{"compound": "wurtzstannite Cu₂MnGeS₄", "method": "r2SCAN meta-GGA", "formation enthalpy [eV per atom]": -0.59}
{"compound": "intermetallic Pd₂GaSn", "space_group": "P6₃/mmc", "method": "r2SCAN meta-GGA", "average volume per atom [Å3/atom]": 17.2}
{"compound": "potassium sodium lanthanum phosphide K₂NaLaP₂", "space_group": "Ibam", "method": "r2SCAN meta-GGA", "formation enthalpy [eV per atom]": -0.82}
{"compound": "lithium gallium sulfide Li₅GaS₄", "space_group": "P2₁/m", "method": "r2SCAN meta-GGA", "magnetization M [μB/atom]": 0.00}
{"compound": "cesium nickel fluoride Cs₂NiF₆", "space_group": "Fm-3m", "method": "DFT (PBE)", "calculated energy gap [eV]": 1.77}
{"compound": "FeGeP2", "space_group": "I-42d", "system": "transition: Néel", "method": "PBE force theorem", "Curie–Weiss temperature from the magnetic force theorem [K]": -608, "magnon bandwidth W (force theorem) [meV]": 214, "spin-wave velocity c from force-theorem calculations [km s⁻¹]": 81.7}
{"compound": "double perovskite La₂CoFeO₆", "space_group": "R-3", "method": "r2SCAN meta-GGA", "maximum local magnetic moment [μ_B]": 3.76, "μ_0M_s [T]": 0.51, "FM stabilisation energy against the most favourable competing order [meV per magnetic atom]": 11}
{"compound": "Pb₂BrClF₂", "space_group": "P4/nmm", "system": "spin polarisation off", "method": "r2SCAN meta-GGA", "rigidity modulus [GPa]": 18, "E [GPa]": 48}
{"compound": "lead beryllium oxide PbBeO₃", "space_group": "C2/m", "method": "r2SCAN meta-GGA", "magnetization M [μB/atom]": 0.00}
{"compound": "La₂GeCl₂", "space_group": "R-3m", "method": "r2SCAN+rVV10", "average volume per atom [Å3/atom]": 30.6}
{"compound": "lithium cobalt oxide Li₄CoO₄", "space_group": "Cmcm", "method": "r2SCAN+U", "calculated energy gap [eV]": 1.90}
{"compound": "LiTaOF₄", "space_group": "C2/c", "method": "r2SCAN+rVV10", "B0 [GPa]": 46}
{"compound": "RbBiSe2", "space_group": "R-3m", "method": "r2SCAN+rVV10", "rigidity modulus [GPa]": 22, "E [GPa]": 54}
{"compound": "intermetallic MnRhPdSn", "space_group": "F-43m", "method": "r2SCAN meta-GGA", "maximum local magnetic moment [μ_B]": 4.12, "μ_0M_s [T]": 0.84, "modulus of the electron spin polarization P(EF) [%]": 27, "FM stabilisation energy against the most favourable competing order [meV per magnetic atom]": 7}
{"compound": "SnMo4S8", "space_group": "F-43m", "method": "r2SCAN meta-GGA", "mass density [g/cm^3]": 5.15, "E_coh per atom [eV per atom]": 4.63}
{"compound": "Gd₂Cu₄GeSi₃", "space_group": "P4mm", "method": "r2SCAN+rVV10", "formation enthalpy [eV per atom]": -0.61}